We ran r²SCAN+rVV10 on a shorted capacitor of tetragonal (P4mm) BaTiO3 (001) between Ag(001) electrodes (16 cation planes thick, ending in TiO2 below and BaO above, fcc Ag strained to fit the film, abrupt single-domain model, polarized toward the top interface, at the interface that the polarization points toward) (remark: not checked against measurements) and found that its density of atomic contacts across the interface between film-side Ba and electrode-side Ag is 31.8 per nm², its shortest Ba(film)–Ag(electrode) distance is 3.33 Å and its mean interfacial bond length between film Ba and electrode Ag is 4.06 Å.